r²SCAN-L gives WMo₂Al in P4₂/mmc, tetragonal a DOS near EF (about ±0.2 eV) of 0.456 states/eV per atom.
HISS gives TaNiSi in F-43m, cubic ((001) biaxial strain, ε = +1%) a DOS near EF (about ±0.2 eV) of 0.452 states/eV per atom, a ⟨vF⟩ of 5.629 10⁵ m/s, an energy difference ΔE with respect to the unstrained lattice of 2.491 meV/atom and an average in-plane stress (tensile positive) of 2.923 GPa.
r2SCAN gives CrB-type YCo in Cmcm a DOS near EF (about ±0.2 eV) of 0.979 states/eV per atom and a ⟨vF⟩ of 1.799 10⁵ m/s.
PBEsol gives ScIrCu in Cmcm, orthorhombic a DOS near EF (about ±0.2 eV) of 0.521 states/eV per atom, a Hill shear modulus of 55.26 GPa, a Hill-averaged Young's modulus of 148.6 GPa, a Poisson's ratio (Hill) of 0.345, an aggregate compressional wave velocity VP of 4.687 km s⁻¹ and a polycrystalline shear wave velocity of 2.280 km s⁻¹.